DFT results

GaP
functional: MS2
energy of formation: -0.41 eV/atom
measured: formation enthalpy -24.8 kcal/mol (sphalerite, 298 K, from cell with red phosphorus, emf)

Al2YN3 (P-3m1)
functional: WC
energy of formation: -1.29 eV/atom

Zn3HgTe4 (P3m1)
functional: optB88-vdW
energy of formation: -0.35 eV/atom

Ni3Ag2Cu3In4 (P3m1)
functional: PBEsol
energy of formation: 0.01 eV/atom

TiWCSi (R3m)
functional: r2SCAN
energy of formation: -0.36 eV/atom

Mo2SiGe3 (Pm)
functional: PBEsol
energy of formation: -0.31 eV/atom

AgLiO (P4/mmm)
functional: PBEsol
energy of formation: -0.95 eV/atom

PtZrSe2Te2, freestanding sheet
functional: LDA
remark: doubtful: it includes the strain energy of another functional's geometry
energy of formation: -0.65 eV/atom

MoWS2Se2 (P3m1)
functional: PBE+D3(BJ)
energy of formation: -0.79 eV/atom

SrSnS3 (P63mc)
functional: PBEsol+D3(BJ)
remark: doubtful: it includes the strain energy of another functional's geometry
energy of formation: -1.10 eV/atom

CaCdAsCl (P-6m2)
functional: SCAN
energy of formation: -1.25 eV/atom

B3AlP3As (P3m1)
functional: LDA
remark: doubtful: it includes the strain energy of another functional's geometry
energy of formation: -0.18 eV/atom

HgPbSTe (R3m)
functional: PBE
remark: doubtful: it includes the strain energy of another functional's geometry
energy of formation: -0.16 eV/atom

Ga5AlN5P (P3m1)
functional: LDA
energy of formation: -0.67 eV/atom

Zn5S2Se2Te (I-4m2)
functional: SCAN
remark: doubtful: it includes the strain energy of another functional's geometry
energy of formation: -0.76 eV/atom

ZrHfN2 (C2/m)
functional: r2SCAN+rVV10
remark: doubtful: it includes the strain energy of another functional's geometry
energy of formation: -2.04 eV/atom

NbV3O8 (Pmmm)
functional: PBEsol
energy of formation: -2.49 eV/atom

CuW (P4/mmm)
functional: PBE
energy of formation: 0.36 eV/atom

TaMg4Ca (P-6m2)
functional: PBEsol
remark: doubtful: it includes the strain energy of another functional's geometry
energy of formation: 0.30 eV/atom

CoRuAs (P4/nmm)
functional: LDA
energy of formation: -0.14 eV/atom

HfTiW2Mo2 (Imm2)
functional: LAK
remark: doubtful: it includes the strain energy of another functional's geometry
energy of formation: -0.02 eV/atom

RuTiCN (R3m)
functional: PET-MAD-S 1.6 (machine-learned potential)
energy of formation: -0.59 eV/atom

SnGeTe4 (Cmmm)
functional: r2SCAN
remark: doubtful: it includes the strain energy of another functional's geometry
energy of formation: 0.17 eV/atom

W4CoAg (R-3m)
functional: PBEsol
energy of formation: 0.80 eV/atom

Nb3WSe4Te4 (P3m1)
functional: rVV10
energy of formation: -0.45 eV/atom

SnAg2Te3 (Cc)
functional: PBEsol
energy of formation: -0.08 eV/atom

Na6CSe (R-3m)
functional: SevenNet-l3i5 (machine-learned potential)
remark: doubtful: it relaxed to a cell whose proportions differ from the given one's by over 8%
energy of formation: 0.04 eV/atom

Zn2CdMgO4 (P3m1), P3m1 configuration, 10% heteroatomic pairs
functional: PBEsol
energy of formation: -1.64 eV/atom

SnS2, sheet
functional: PBEsol
energy of formation: -0.43 eV/atom

CrZnCoO4 (Imma)
functional: PBE+U
energy of formation: -1.88 eV/atom

Cr6PGe5 (R32)
functional: PBEsol
energy of formation: -0.06 eV/atom

FeTa4Te4Se4 (F-43m)
functional: MACE-MPA-0 (machine-learned potential)
remark: not the ground state
energy of formation: -0.52 eV/atom